With PBE0-D3(BJ)/SMD//B3LYP-D4, we obtain for the cleavage of the Al–O bond of [Al(OH)3-OSi(OH)3]⁻ (a cluster model for aluminum silicate) by OH⁻ in water (1 M etchant, +3 explicit H2O, hydrolytic cleavage) (remark: this method missed its lab check; the change with temperature is unreliable; continuum solvation is poor at so high a charge; the metal has fewer neighbors than in many solids, so may react far more easily than its film; the metal may hold too few waters; ωB97M-V's barriers on metals are below measured ones; forms with a further bridge, which can be much lower, were left out) a base-10 logarithm of the per-bond Eyring rate in s⁻¹ at 80 °C and an etchant concentration of 1 mol L⁻¹ of 4.7. Calculations on the aqueous cleavage of the Si-N bond of Si(OH)3-NHSi(OH)3 (a cluster model of silicon nitride) by water (3 further explicit waters, in pure water, associative path) with ωB97M-V/C-PCM//B3LYP-D4 (remark: this method missed its lab check; the change with temperature is unreliable; ωB97M-V's Si-N barriers are far below those from measured etch rates) yield a log10 of the reaction rate per bond in 1/s from the Eyring equation for pure water at 80 °C of -1.1 and a log10 of the reaction rate per bond in 1/s from the Eyring equation for pure water at 160 °C of -0.6. Calculations on the aqueous cleavage of the Ge-Si bond of Ge(SiH3)(OH)2-SiH3 (a cluster model of SiGe) by NH3 (3 further explicit waters, etchant at 1 mol/L, direct path with no adduct) with ωB97M-V/C-PCM//B3LYP-D4 (remark: this method missed its lab check; the change with temperature is unreliable; ωB97M-V's barriers for Ge and SiGe are far above those from measured etch rates) yield a base-10 logarithm of the per-bond Eyring rate in s⁻¹ at 80 °C and an etchant concentration of 1 mol L⁻¹ of -10.3. Calculations on the aqueous oxidation of the Si-Si bond of Si(AsH2)(SiH3)(OH)-SiH3 (a cluster model of silicon with arsenic) by H2O2 (3 additional explicit water molecules, 1 M etchant, stepwise oxidation) with ωB97M-V/C-PCM//B3LYP-D4 (remark: this method missed its lab check; the change with temperature is unreliable) yield a base-10 logarithm of the per-bond Eyring rate in s⁻¹ at 80 °C and an etchant concentration of 1 mol L⁻¹ of -5.1. Calculations on the aqueous cleavage of the Si-H bond of Si(SiH3)(CH3)(OH)-H (a cluster model of silicon with carbon) by water (microsolvated by 3 additional waters, in pure water, associative channel) with ωB97M-V/C-PCM//B3LYP-D4 (remark: this method missed its lab check; the change with temperature is unreliable) yield a log10 of the reaction rate per bond in 1/s from the Eyring equation for pure water at 80 °C of -8.2 and a log10 of the reaction rate per bond in 1/s from the Eyring equation for pure water at 160 °C of -6.0. Calculations on the aqueous cleavage of the B-O bond of B(OH)2-OSi(OH)3 (a cluster model of borosilicate glass) by water (helped by F⁻) (3 further explicit waters, etchant at 1 mol/L, associative path) with PBE0-D3(BJ)/SMD//B3LYP-D4 (remark: this method missed its lab check; the change with temperature is unreliable) yield a base-10 logarithm of the per-bond Eyring rate in s⁻¹ at 80 °C and an etchant concentration of 1 mol L⁻¹ of 4.9. Calculations on Ge(SiH3)2F-H + HF2⁻ (aqueous Ge-H cleavage, SiGe cluster model) (3 extra explicit H2O, [etchant] = 1 M, direct route, no adduct) with r²SCAN-D4/SMD//B3LYP-D4 (remark: this method missed its lab check; the change with temperature is unreliable; ωB97M-V's barriers for Ge and SiGe are far above those from measured etch rates) yield a base-10 logarithm of the per-bond Eyring rate in s⁻¹ at 80 °C and an etchant concentration of 1 mol L⁻¹ of -3.7. Calculations on the aqueous cleavage of the Hf-N bond of Hf(NH2)3-NHHf(NH2)3 (a cluster model of a nitrogen-rich nitride of Hf) by HF2⁻ (extra explicit waters: 3, etchant: 1 M, path: new group binds to the metal first) with PBE0-D3(BJ)/SMD//B3LYP-D4 (remark: this method missed its lab check; the change with temperature is unreliable; the metal has fewer neighbors than in many solids, so may react far more easily than its film; the metal may hold too few waters; ωB97M-V's barriers on metals are below measured ones; forms with a further bridge, which can be much lower, were left out) yield a base-10 logarithm of the per-bond Eyring rate in s⁻¹ at 80 °C and an etchant concentration of 1 mol L⁻¹ of 5.6.